Computed values

With PBEsol, we obtain for Ag1 Cu1 Sn1 (R-3m, #166) a bulk resistivity at room temperature of 8.9 μΩ·cm.
Calculations on Al2 Pt4 Ti1 Y1 (P-6m2, #187) with PBEsol yield a bulk resistivity at room temperature of 33.2 μΩ·cm.
Calculations on B1 Co1 (Cmcm, #63) with PBEsol yield a bulk resistivity at room temperature of 12.5 μΩ·cm. When B1 Co1 (Pnma) is measured, the resistivity is 76 μΩ cm (298 K).
Calculations on Rh3In (I4/mmm) (on the lattice of Pd3In) with PBEsol yield a bulk resistivity at room temperature of 62.8 μΩ·cm.